Task: estimate the TASK result for Cd at the In position (Cd_{In}) in tetragonal Ba₂In₂O₅ (barium indate) (P4/mmm) (1-in-8 replacement) (remark: doubtful: the moment doesn't fit the electron count, so bands are partly filled on this k-mesh).
Answer: net spin moment of the cell 0.557 μB and largest spin moment on one atom 0.074 μB

Q: What does DFT (r2SCAN) give for Zr at the Al position (Zr_{Al}) in zinc-blende aluminum nitride (1-in-27 replacement) (remark: doubtful)?
A: The net spin moment of the cell is 0.333 μB and the largest spin moment on one atom is 0.028 μB.

Task: estimate the DFT (r2SCAN) result for Sr at the Sc position (Sr_{Sc}) (site 1 of 3) in monoclinic Sc₃GaAl₄N₈ (Cm) (1-in-6 replacement).
Answer: net spin moment of the cell 1 μB and largest spin moment on one atom 0.436 μB

Q: What does DFT (PBEsol) give for In at the Ca position (In_{Ca}) in monoclinic Ca₂CoTeO₆ (P2₁/c) (1-in-8 replacement)?
A: The net spin moment of the cell is 11.07 μB and the largest spin moment on one atom is 2.386 μB.

Task: estimate the DFT (PBEsol) result for Pb at the Ga position (Pb_{Ga}) in tetragonal LiGaI₄ (lithium tetraiodogallate) (I4̄) (1-in-5 replacement).
Answer: net spin moment of the cell 1 μB and largest spin moment on one atom 0.134 μB

Q: What does DFT (PBEsol) give for Nb substituting for Ge in α-GeSe (Pnma) (6.25% Nb)?
A: The net spin moment of the cell is 2.984 μB and the largest spin moment on one atom is 1.823 μB.

Task: estimate the BEEF-vdW result for neutral Cu at an interstitial site (Cuᵢ) in monoclinic MnSb₄Se₇ (C2/m) (36-atom simulation cell) (remark: not the ground state; doubtful: the moment doesn't fit the electron count, so bands are partly filled on this k-mesh).
Answer: net spin moment of the cell 14.3 μB and largest spin moment on one atom 4.307 μB

Q: What does DFT (r2SCAN) give for Ru at the Hf position (Ru_{Hf}) in orthorhombic-II hafnium oxide (1-in-8 replacement)?
A: The net spin moment of the cell is 2 μB.

Task: estimate the DFT-LDA result for Sb at the S position (Sb_{S}) in trigonal Ga₄TeSe₂S (P3m1) (1-in-4 replacement) (remark: doubtful).
Answer: net spin moment of the cell 0.006 μB and largest spin moment on one atom 0.000 μB

Q: What does DFT-LDA give for H at the O position (H_{O}) (site 3 of 3) in orthorhombic MgSeO₄ (magnesium selenate) (Pnma) (1-in-32 replacement)?
A: The net spin moment of the cell is 1 μB and the largest spin moment on one atom is 0.315 μB.

Q: What does r2SCANh give for a neutral Ba vacancy defect (Vac_{Ba}) (11-fold site) in monoclinic Ba₂SiS₄ (barium thiosilicate) (P2₁/m) (28-atom simulation cell)?
A: The net spin moment of the cell is 2 μB and the largest spin moment on one atom is 0.283 μB.

Q: What does DFT (r2SCAN) give for Br substituting for Cl (2-fold site) in KMnCl3 (I4/mcm) (1 in 24)?
A: The net spin moment of the cell is 0.000 μB and the largest spin moment on one atom is 4.508 μB.

Task: estimate the HSE03 result for Na at the In position (Na_{In}) in hexagonal Ni₃In (P6₃/mmc) (1-in-6 replacement) (remark: doubtful).
Answer: net spin moment of the cell 10.49 μB

Task: estimate the DFT (r2SCAN) result for a neutral O vacancy (site 1 of 4) in MnVP2O8F2 (P-1) (28-atom cell).
Answer: net spin moment of the cell 10 μB and largest spin moment on one atom 3.419 μB

Q: What does mBEEF give for neutral F at an interstitial site (Fᵢ) in trigonal Cd₄Zn₄SSe₇ (P3m1) (48-atom simulation cell) (remark: doubtful)?
A: The net spin moment of the cell is 0.222 μB and the largest spin moment on one atom is 0.043 μB.

Q: What does PBEsol+D3(BJ) give for a neutral Ga vacancy defect (Vac_{Ga}) (site 2 of 2) in delta-gallium oxide (40-atom simulation cell)?
A: The net spin moment of the cell is 3 μB and the largest spin moment on one atom is 0.320 μB.